DFT results

gas-phase dissociative electron attachment e⁻ + HfCl3(acac) → HfCl3⁻ + acac, acac: acetylacetonato; B2GP-PLYP-D3(BJ)//ωB97X-D3(BJ) (remark: not checked against measurements); thermodynamic threshold energy at 0 K: 4.47 eV
Si2H6 adsorbed on freestanding graphene, coverage 0.77 per nm², intact; r2SCAN+rVV10 (remark: not checked against measurements); adsorption energy (negative if bound): -0.28 eV
neutral Br atom interacting with a neutral Rb atom in vacuum, lowest electronic state found, relative to the separate atoms; scalar-relativistic LDA (remark: not checked against measurements); pair potential V(r) at r = 0.7 Å: 645.4 eV; pair potential V(r) at r = 0.8 Å: 397.6 eV; pair potential V(r) at r = 0.9 Å: 258.9 eV; pair potential V(r) at r = 1 Å: 173.7 eV; pair potential V(r) at r = 1.1 Å: 117.7 eV; pair potential V(r) at r = 1.2 Å: 80.10 eV
N3≡Ga• dangling bond near the Si3N4/Al0.25Ga0.75N polar-face interfaces, 0.6 Å into the Al0.25Ga0.75N from interface 1, the metal face, (0001), of Al0.25Ga0.75N against Si3N4, total charge 0, reaction: Ga• + H2 → Ga-H + H; DFT (r2SCAN) (remark: one path at one site in one model; the released atom ends up bonded, not free; an end point may not be fully relaxed; the path dips below its start; not checked against measurements); initial-state energy on the reaction path, measured from the bare neutral dangling bond and isolated H2: 0.71 eV
gas-phase dissociation BBr3(OMe2) → BBr2(OMe2) + Br; CCSD(T)//ωB97X-D3(BJ) (remark: not checked against measurements); ΔE_diss(0 K): 4.05 eV
hafnon (hafnium orthosilicate), hafnium-site vacancy, charge -1, spin 1/2, about C1 symmetry, nucleus: Si with 4 O at 1.58 to 1.66 Å, 3.24 Å from the atom with the most spin; hybrid DFT (HSE06) (remark: this charge is never the stable one; the isotropic part lacks core polarization); Si-29 contact hyperfine constant: 0.82 MHz; anisotropic part b of the silicon-29 hyperfine interaction (where A∥ = a + 2b): -0.36 MHz
[Bi(OH)4]⁻(aq), seesaw, singlet; ωB97M-V/SMD//B3LYP-D4 with no outer waters; WBI_min(Bi–OH): 0.44; Bi–OH Wiberg bond order (highest value): 0.61
chlorine on Al sites in the RuAl(110) / Ta-terminated WC-type TaN(0001) coincidence interface, one solute atom per 1.51 nm², matched at 6:10 surface cells, rotated by 24.7°, TaN strained by 1.6% and -0.5%; DFT-PBEsol (remark: the same calculation in r2SCAN missed its lab check; an idealized interface, with no sites tried inside the TaN; the conductor would break within itself first); ΔW_sep per solute atom (Rice-Wang), solute on the TaN fracture surface, negative for embrittlement: -2.78 eV
a-SiO2 slab with 4.1 surface OH per nm², reaction O-H* + Ta(NMe2)5 → O-Ta(NMe2)4* + HNMe2 (Ta(NMe2)5 = pentakis(dimethylamido)tantalum) at a full inhibitor layer of (dimethylamino)trimethylsilane (bound by SiMe3(NMe2) + H* → SiC3H9* + C2H7N; 2.8 per nm²), less one molecule per cell,, 1.45 nm² cell, gas at 10 Pa; transition-state theory on HSE06-D3(BJ)//r2SCAN+rVV10 (remark: not checked against measurements; one patch of a glass that a learned potential made; the slab has a lower form; with estimated vibrations); Arrhenius activation energy of the reaction from the adsorbed state at 250 °C: 0.78 eV; log10(k/s⁻¹) from the adsorbed state at 250 °C: 3.8; log10 of the rate constant of the reverse reaction in s⁻¹ at 250 °C: 7.2; log10 of the reactive sticking coefficient at 250 °C: -9.3
V_Se point defect in a suspended InSe monolayer; hybrid DFT (HSE06) (remark: a charge is only barely stable; such values missed their lab check); (−/2−) CTL above the VBM: 2.87 eV; (−/2−) CTL below the CBM: -0.61 eV; (-1/-2) charge transition level relative to the vacuum level: -3.56 eV
reaction CCHCHCHCCH2CH2CO* + O* → CCHCHCHCCHCH2CO* + OH* on the Rh(211) surface; rev-vdW-DF2; r(C···H) of the scissile bond in the transition structure: 1.43 Å; H-O bond length in the transition state (forming bond): 1.26 Å; rigid-slab imaginary frequency at the first-order saddle point, given as a positive number: 1565 cm^-1; Bader charge on the adsorbate in the transition state (net): -1.54 e; zero-point energy contribution to the forward activation barrier: -0.17 eV
B2(ads) → 2 B(ads) on Mo(110); RPBE//rev-vdW-DF2 (remark: the saddle has no imaginary mode on a rigid slab); ETS − EIS, with the adsorbed reactant as initial state: 0.51 eV